Calculated properties

* NbFe₄In in F4̄3m: r²SCAN bulk modulus 154 GPa
* CdZn2PBr3 in Pm: r2SCAN+rVV10 bulk modulus 29 GPa